Computed values

| formula | space group | case | functional | remark | result |
|---|---|---|---|---|---|
| Sc4Se4TeS | C2/m | - | r2SCAN+rVV10 | - | theoretical density 4.382 g/cm³; mean nearest-neighbor separation 2.654 Å; lattice constant a 19.04 Å; lattice parameter b 3.885 Å; unit-cell edge length c 6.764 Å; angle between the a and c axes of the conventional cell 96.84 deg |
| Al₃Zn₂NiY₃ | P6̄2m, hexagonal | (101̄0) surface plane, 18.0 Å slab | DFT-r2SCAN | - | mean nearest-neighbor separation 2.692 Å; film thickness (nucleus to nucleus) 16.75 Å; closest atom–atom distance 2.593 Å |
| Pd₆Pt₂AsP | Cm, monoclinic | - | N12 | - | calculated energy band gap 0.00 eV |
| PdNb₆Ta | I4/mmm, tetragonal | - | DFT-r2SCAN | - | lattice constant a 4.638 Å; unit-cell edge length c 13.09 Å |
| Al₃Fe₈ | R3̄m, rhombohedral | (101̄1) surface plane, 3.4 Å slab | PBEsol+SOC | - | work function φ 4.14 eV |
| Ga2B3N5 | Cm | neutral N vacancy (site 2 of 5), 30-atom cell | GW (G0W0 from r2SCAN) | - | calculated widest DOS gap near the Fermi level E_F 1.405 eV; calculated energy gap between occupied and unoccupied states 1.178 eV |
| ZnAgCuSiS₄ | Pc, monoclinic | - | PET-OMat-S+D3(BJ) (machine-learned potential) | - | bulk modulus B_0 78 GPa |
| Rh21NiPt2 | Immm | - | DFT-r2SCAN | - | theoretical density 13.13 g/cm³; mean nearest-neighbor separation 2.668 Å; lattice constant a 5.383 Å; lattice parameter b 7.599 Å; unit-cell edge length c 16.14 Å; average bond length from Pt to its 12 closest atoms 2.705 Å |
| Pt6Pd5Ga | Immm | (001) surface, 5.8 Å film | DFT-PBEsol | - | density of states N(E) averaged over approximately E_F ± 0.2 eV 1.357 states/eV per atom |
| SnAg₄Pd | - | film, in (100) orientation,, film thickness ~9 Å, plane indexed on the ordered lattice, Ni replacing the outermost Ag atoms | DFT-PBEsol | - | density of states N(E) averaged over approximately E_F ± 0.2 eV 0.640 states/eV per atom |
| Ni₃ScB₂ | Imma, orthorhombic | - | DFT-r2SCAN | - | density of states N(E) averaged over approximately E_F ± 0.4 eV 0.493 states/eV per atom |
| Y₂NO | R3̄m, rhombohedral | - | DFT-PBEsol | - | density of states N(E) averaged over approximately E_F ± 0.4 eV 0.243 states/eV per atom |
| CoAuS₂ | R3̄m, rhombohedral | - | DFT-r2SCAN | - | hole effective mass (harmonic mean over directions) 0.844 m_e |
| SnS₂ | R3̄m, rhombohedral | nanosheet, thickness of 3 layers | PBEsol+D3(BJ) | - | electron effective mass 0.38 m_e |
| Ga₂Cu₆TiTa₃ | Cm, monoclinic | - | vdW-DF-C09 | doubtful: it includes the strain energy of another functional's geometry | E_form 0.03 eV/atom |
| Ta₃Ti₅C₄ | R3m, rhombohedral | neutral titanium monovacancy (site 3 of 3), supercell size: 24 atoms, reference: pure elements | DFT-HSE06 | doubtful: it includes the strain energy of another functional's geometry | formation enthalpy 4.76 eV |